Crystal; Space group; Theory; Calculated bandgap energy E_g from HISS [eV]; Calculated HISS minimum direct gap minus fundamental gap [eV]
Al₂CuKSe₄; Ama2, orthorhombic; HISS; 3.16; 0.01